Computed values

Task: estimate the r²SCAN with HSE06's shift result for amorphous Ge32Sb20Te48 (remark: a learned potential made the glass; this method failed a lab check: Tauc gap, between like materials).
Answer: calculated Tauc optical gap 0.454 eV

Q: What does DFT-r2SCAN give for amorphous Se0.49As0.24Sb0.22Ge0.05 (remark: a learned potential made the glass)?
A: The static relative permittivity is 17.2.

Q: What does r²SCAN with HSE06's shift give for amorphous Al37La33Hf30 oxynitride with 47% N (remark: a learned potential made the glass)?
A: The calculated Tauc optical gap is 3.51 eV and the RI at 633 nm is 2.232.

Q: What does DFT-r2SCAN give for amorphous Co0.66B0.28W0.06 (remark: a learned potential made the glass)?
A: The mass per unit volume is 9.214 g/cc, the mean coordination number (MCN) is 12.0, the avg. bond length is 2.383 Å and the formation energy per atom (E_form) is 0.0133 eV atom⁻¹.

Task: estimate the r²SCAN with HSE06's shift result for amorphous Te0.67Ga0.19Ge0.14 (remark: a learned potential made the glass; this method failed a lab check: Tauc gap, between like materials).
Answer: calculated Tauc optical gap 0.667 eV

Q: What does r²SCAN with HSE06's shift give for amorphous Si0.68Ca0.25K0.07O1.65 (remark: a learned potential made the glass)?
A: The calculated Tauc optical gap is 6.42 eV and the RI at 633 nm is 1.553.

Task: estimate the r²SCAN+rVV10 result for amorphous Ti59W27Nb14 oxide (remark: a learned potential made the glass).
Answer: mass per unit volume 4.626 g/cc, elastic modulus (E) 69.4 GPa, average coordination number of the cations 5.31, avg. bond length 1.900 Å and formation energy per atom (E_form) -2.86 eV atom⁻¹

Task: estimate the DFT-r2SCAN result for amorphous S0.59Se0.29Si0.12 (remark: a learned potential made the glass).
Answer: static relative permittivity 5.17

Q: What does DFT-r2SCAN give for amorphous Sn61Ga27Ge12 oxide (remark: a learned potential made the glass)?
A: The static relative permittivity is 13.5.

Q: What does DFT-r2SCAN give for amorphous Hf0.57Si0.35Sr0.08O1.92 (remark: a learned potential made the glass)?
A: The static relative permittivity is 12.3.

Task: estimate the r²SCAN+rVV10 result for amorphous Hf0.51Zr0.4Sr0.09O1.91 (remark: a learned potential made the glass).
Answer: mass per unit volume 7.300 g/cc, elastic modulus (E) 136 GPa, average coordination number of the cations 6.43, avg. bond length 2.158 Å and formation energy per atom (E_form) -3.68 eV atom⁻¹

Q: What does r²SCAN+rVV10 give for amorphous Se0.52As0.27Ge0.13S0.08 (remark: a learned potential made the glass)?
A: The mass per unit volume is 4.126 g/cc, the elastic modulus (E) is 15.8 GPa, the mean coordination number (MCN) is 2.53, the avg. bond length is 2.392 Å and the formation energy per atom (E_form) is -0.111 eV atom⁻¹.

Q: What does r²SCAN+rVV10 give for amorphous aluminum boron oxynitride (Al0.51B0.49O0.879N0.414) (remark: a learned potential made the glass)?
A: The mass per unit volume is 2.694 g/cc, the elastic modulus (E) is 140 GPa, the average coordination number of the cations is 3.78, the avg. bond length is 1.674 Å and the formation energy per atom (E_form) is -2.27 eV atom⁻¹.

Q: What does r²SCAN with HSE06's shift give for amorphous Zr58La42 oxynitride with 42% N (remark: a learned potential made the glass)?
A: The calculated Tauc optical gap is 3.12 eV and the RI at 633 nm is 2.451.

Q: What does DFT-r2SCAN give for amorphous zirconium magnesium strontium oxynitride (Zr0.8Mg0.12Sr0.08O1.377N0.282) (remark: a learned potential made the glass)?
A: The static relative permittivity is 21.9.

Task: estimate the a learned potential result for amorphous Si0.65Ta0.35O2.17.
Answer: density (d) 3.847 g/cc, number of atoms per unit volume 63.23 atoms/nm³ and average coordination number of the cations 4.411

Q: What does DFT-r2SCAN give for amorphous Si0.38Sr0.38B0.24O1.5 (remark: a learned potential made the glass)?
A: The static relative permittivity is 7.55.

Q: What does r²SCAN with HSE06's shift give for amorphous Zr0.59Ba0.28Ge0.13O1.72 (remark: a learned potential made the glass)?
A: The calculated Tauc optical gap is 5.21 eV and the RI at 633 nm is 1.987.

Q: What does r²SCAN+rVV10 give for amorphous Te0.44Ge0.32As0.24 (remark: a learned potential made the glass)?
A: The mass per unit volume is 5.319 g/cc, the elastic modulus (E) is 27.1 GPa, the mean coordination number (MCN) is 2.90, the avg. bond length is 2.607 Å and the formation energy per atom (E_form) is 0.0725 eV atom⁻¹.

Task: estimate the r²SCAN with HSE06's shift result for amorphous Y0.82Zr0.11Mg0.07Ox (remark: a learned potential made the glass).
Answer: calculated Tauc optical gap 5.24 eV and RI at 633 nm 1.997

Q: What does DFT-r2SCAN give for amorphous Ti0.47Zr0.27Ni0.26 (remark: a learned potential made the glass)?
A: The mass per unit volume is 6.103 g/cc, the mean coordination number (MCN) is 12.3, the avg. bond length is 2.887 Å and the formation energy per atom (E_form) is -0.107 eV atom⁻¹.

Q: What does r²SCAN+D3 give for amorphous Te0.76Ge0.24 (remark: a learned potential made the glass)?
A: The formation energy per atom (ΔEf) is 0.0637 eV atom⁻¹.

Task: estimate the a learned potential result for amorphous Ge22Si7Sb5S52.8Se13.2.
Answer: density (d) 2.802 g/cc, number of atoms per unit volume 32.83 atoms/nm³ and average CN 2.637

Q: What does r²SCAN+rVV10 give for amorphous Ge7Te86Se7 (remark: a learned potential made the glass)?
A: The mass per unit volume is 5.537 g/cc, the elastic modulus (E) is 18.9 GPa, the mean coordination number (MCN) is 2.39, the avg. bond length is 2.765 Å and the formation energy per atom (E_form) is 0.0916 eV atom⁻¹.

Q: What does DFT-r2SCAN give for amorphous Si89Al11 oxynitride with 87% N (remark: a learned potential made the glass)?
A: The static relative permittivity is 8.86.

Task: estimate the r²SCAN with HSE06's shift result for amorphous C-Si-B (39 at.% Si and 16 at.% B, balance C, 2.735 g/cm3) (remark: a learned potential made the glass; this method failed a lab check: refractive index).
Answer: RI at 633 nm 2.942

Q: What does r²SCAN+rVV10 give for amorphous Te0.69Se0.26Sb0.05 (remark: a learned potential made the glass)?
A: The mass per unit volume is 5.479 g/cc, the elastic modulus (E) is 17.7 GPa, the mean coordination number (MCN) is 2.27, the avg. bond length is 2.732 Å and the formation energy per atom (E_form) is 0.0854 eV atom⁻¹.

Q: What does r²SCAN with HSE06's shift give for a-Si<sub>0.68</sub>Ca<sub>0.26</sub>B<sub>0.06</sub>O<sub>x</sub>N<sub>y</sub> (N/(N+O) = 0.45) (remark: a learned potential made the glass)?
A: The calculated Tauc optical gap is 5.32 eV and the RI at 633 nm is 1.780.

Q: What does DFT-r2SCAN give for amorphous Hf51La37Ti12 oxide (remark: a learned potential made the glass)?
A: The static relative permittivity is 21.8.

Task: estimate the r²SCAN with HSE06's shift result for amorphous Se0.67As0.33 (remark: a learned potential made the glass; this method failed a lab check: Tauc gap, between like materials).
Answer: calculated Tauc optical gap 1.63 eV

Q: What does r²SCAN+rVV10 give for amorphous Ge0.4S0.31Te0.16As0.13 (remark: a learned potential made the glass)?
A: The mass per unit volume is 4.285 g/cc, the elastic modulus (E) is 29.9 GPa, the mean coordination number (MCN) is 2.92, the avg. bond length is 2.438 Å and the formation energy per atom (E_form) is -0.0776 eV atom⁻¹.

Q: What does r²SCAN+rVV10 give for amorphous Ga36In32Zn32 oxide (remark: a learned potential made the glass)?
A: The mass per unit volume is 5.806 g/cc, the elastic modulus (E) is 101 GPa, the average coordination number of the cations is 4.74, the avg. bond length is 2.015 Å and the formation energy per atom (E_form) is -1.78 eV atom⁻¹.